{"compound": "EuLi2GeS4", "space_group": "I-42m", "method": "PBEsol", "formation energy per atom [eV per atom]": -1.3}
{"compound": "tetradymite-type Bi2Te2Se", "space_group": "R-3m", "system": "Cd dopant on a Bi site, 1 out of 14", "method": "SG4", "remark": "doubtful: it includes the strain energy of another functional's geometry", "energy of substitution [eV]": 0.6}
{"compound": "Sr4SeSI4", "space_group": "C2/m", "method": "PET-OMAD-S+D3(BJ) (machine-learned potential)", "bulk modulus B0 [GPa]": 24}
{"compound": "MnCr2", "space_group": "P-3m1", "system": "(0001) facet, 12.2 Å thick layer", "method": "r2SCAN", "remark": "doubtful", "surface energy γ [J/m2]": 3.6}
{"compound": "Cs2PoAt6", "space_group": "Fm-3m", "system": "(111) surface, 20.7 Å film", "method": "r2SCAN+D3(BJ)", "remark": "doubtful: it includes the strain energy of another functional's geometry", "surface energy γ [J/m2]": 0.1}
{"compound": "lautite (CuAsS)", "space_group": "Pnma", "system": "Mn substituting for Cu, 1 in 8", "method": "r2SCAN", "DOS within ~0.4 eV of EF [states/eV per atom]": 0.131, "spin polarization near EF [%]": -17.68, "net spin magnetisation per cell [μ_B]": 4.803, "maximum atom-resolved spin moment [μ_B]": 4.218}
{"compound": "In2SbBi", "space_group": "I-42d", "method": "MACE-MPA-0 (machine-learned potential)", "formation energy per atom [eV per atom]": 0.0}
{"compound": "Au3InSbBi", "space_group": "P21/m", "system": "(010) facet, 6.1 Å thick layer", "method": "r2SCAN", "remark": "doubtful", "DOS within ~0.2 eV of EF [states/eV per atom]": 0.342}
{"compound": "Ni2PdCo", "space_group": "I-4m2", "system": "neutral O interstitial, 32-atom host supercell", "method": "AM05", "DOS within ~0.4 eV of EF [states/eV per atom]": 1.316, "spin polarization near EF [%]": -64.75, "maximum atom-resolved spin moment [μ_B]": 1.825}
{"compound": "CuNi8", "space_group": "I4/mmm", "method": "PBEsol", "formation energy per atom [eV per atom]": 0.0}
{"compound": "NiK2Cs2O4", "space_group": "Cm", "method": "HSE06", "net spin moment [μB per atom]": 0.2}
{"compound": "AgNi4La2P3", "space_group": "P-4m2", "system": "neutral vacant Ni site (site 1 of 3), 30-site supercell, all Δμ = 0 relative to the elemental phases", "method": "BEEF-vdW", "remark": "doubtful: it includes the strain energy of another functional's geometry", "defect formation energy [eV]": 0.7}
{"compound": "SnInMg14", "space_group": "P4/mmm", "system": "Cd dopant on a Mg site (site 2 of 5), 1 out of 28", "method": "GAM", "DOS within ~0.4 eV of EF [states/eV per atom]": 0.406}
{"compound": "Co4Cr", "space_group": "I4/m", "system": "(110) facet, 3.9 Å thick layer", "method": "HSE06", "net spin moment [μB per atom]": 1.7}
{"compound": "Co5Te6", "space_group": "R-3", "method": "HSE06", "remark": "doubtful: a missing or small moment may come from starting with too little spin, or none", "DOS within ~0.4 eV of EF [states/eV per atom]": 0.388}
{"compound": "PuSi", "space_group": "Pnma", "system": "(001) facet, 5.6 Å thick layer", "method": "PBEsol", "remark": "doubtful: the result may have an error that comes from the set-up or the analysis", "maximum atom-resolved spin moment [μ_B]": 5.090}